Simulation summary

When tetragonal MoSi2(112) slab, Si-terminated, with adsorbed atomic F is calculated with RPBE//rev-vdW-DF2 (remark: the same calculation in rev-vdW-DF2 missed its lab check), the adsorption energy, with more negative values meaning stronger binding is -5.22 eV and the formation energy ΔEf with respect to gaseous HF and H2 is -1.54 eV.